Calculated properties

## LuAcS3 [Pnma]
HSE06 results
computed E_g^dir: 1.50 eV
computed band gap with SOC: 1.48 eV

## ScGaS3 [Cmc21]
r2SCAN+rVV10 results
bulk modulus B: 40 GPa